According to MACE-MPA-0 (machine-learned potential), a neutral missing Si atom (v_Si) (site 3 of 4) in GeSi₂ (space group #2) (24-atom cell, Ge-rich) has a defect formation enthalpy ΔHf of 2.07 eV.